Computed values

compound & case & functional & remark & C_Q (e²qQ/h) of ¹⁷O [MHz] & η_Q \\
\hline
amorphous oxide with a metal composition of In:Ga:Zn = 1:2:1 & O atom (bonded to 1 In and 2 Ga at 1.91 to 2.15 Å), defect-free quenched configuration #8 & DFT (r2SCAN) & such values missed their lab check; a learned potential made the glass & 6.77 & 0.23 \\